Simulation summary

- adsorbed SiH₃Cl on tetragonal MoSi₂(112) (Si termination, 6.5 Br/nm² preadsorbed), simulation cell of 1.24 nm² in the surface plane: RPBE//rev-vdW-DF2 (remark: the same calculation in rev-vdW-DF2 missed its lab check on clean surfaces; the surface itself rearranges; the layer has a lower arrangement that the search missed) adsorption energy E_ads (negative = bound) 0.30 eV, shift in adsorption energy vs. the clean surface (positive if weaker) 0.16 eV
- sapphire (Al₂O₃), substitutional Ru impurity at the Al site (Ru_Al), charge 0, spin 1/2, about C3 symmetry, nucleus: Al with 6 O at 1.85 to 1.99 Å, 3.54 Å from the atom with the most spin, mean of 3 alike: PBEsol on HSE06 geometries (remark: the isotropic part lacks core polarization) a_iso(²⁷Al) 3.69 MHz, ²⁷Al dipolar hyperfine coupling b (A∥ = a_iso + 2b) 0.74 MHz
- low quartz (SiO₂), Hf–S defect pair (Hf_Si–S_O), ground-state configuration in each charge state: DD-r2SCAN (remark: the supercell may bias an open shell's anisotropy; not checked against measurements) lowest principal value of the elastic dipole tensor for q = +1, EF = E_VBM (positive = expansive) -1.5 eV, median eigenvalue of Pij for q = +1 and EF = Ev (positive = lattice expansion) 4.6 eV, elastic dipole tensor, max. principal value (q = +1, EF at VBM, > 0 for expansion) 15.0 eV
- clean Cu(111) surface, F atom (bonded to S; F-S 1.69 Å; one of 2 alike) of intact adsorbed SF4, adsorption density 1.14 nm⁻²: RPBE ΔSCF on r2SCAN+rVV10 geometries (remark: not checked against measurements) ΔEB(F 1s) + Φ(adsorbate-free surface), relative to gaseous SF₄ F bonded to S at 1.66 Å -3.11 eV
- Si dangling bond with three O back-bonds plus an added S atom near the interface between SiO₂ and Si(110), distance from interface 2 into the amorphous SiO₂: 4.3 Å: HSE06 (remark: one site in one model) net magnetic moment (spin only) in charge state 0 1 μB, nearest-neighbor distance of the S atom, to Si, charge state 0 2.085 Å, intrinsic atomic orbital charge, S atom, q = 0 -0.20 e, Hirshfeld spin population of the most spin-polarized atom, S, charge state 0 0.81 μB
- a Si dangling bond (backed by one Ge, one O and one Si) near the interface of HfO2/SiO2 on Si0.5Ge0.5(001) strained to Si, 0.4 Å into the Si0.5Ge0.5 from interface 4, the lower (001) face of Si0.5Ge0.5 against SiO2, total charge 0, reaction: Si-H + H′2 → Si-H′ + HH′: r2SCAN (remark: one path at one site in one model; the products have a lower arrangement; only H's modes are counted; the same calculation in HSE06 missed its lab check) zero-point energy contribution to the forward reaction barrier for hydrogen (¹H) -0.029 eV, ΔZPE of the forward barrier for D -0.020 eV, zero-point energy correction to the reverse barrier for hydrogen -0.052 eV, zero-point energy correction to the reverse barrier for deuterium -0.036 eV, ZPE correction to ΔE_rxn with ordinary hydrogen (protium) 0.023 eV, zero-point energy correction to the reaction energy, with deuterium 0.016 eV
- a-InZnO (In:Zn = 1:2), Zn atom (bonded to 5 O; 3.02 Å from the defect) at interstitial H (charge -1; as a hydroxyl; nearest metals Zn at 2.5 Å, Zn at 2.6 Å, Zn at 2.6 Å, In at 2.7 Å and In at 2.7 Å): HSE06 on r2SCAN geometries (remark: such values missed their lab check; a learned potential made the glass; it may ionize in a larger cell; metals trap two of the electrons, and in HSE06 such forms are almost never as stable as charge +1; includes a lasting rearrangement of the glass) ⁶⁷Zn quadrupole coupling constant (C_Q) 12.1 MHz
- Dy₂O₃ (Ia3̄), Cr at an interstitial site (Crᵢ): HSE06 (remark: a lower state may be missing; this method missed its lab check on levels) ZPL for capture of a valence-band hole (initial charge state +2) 2.86 eV, reorganization energy for hole capture by the q = +2 defect 1.75 eV, ⟨ħω⟩ (h⁺ capture, initial q = +2) 49 meV, Huang–Rhys factor S (lower bound, hole capture, q = +2) 35.4, classical energy barrier for hole capture by multiphonon emission at charge +2 0.18 eV, free-to-bound emission peak (radiative hole capture, initial q = +2) 1.11 eV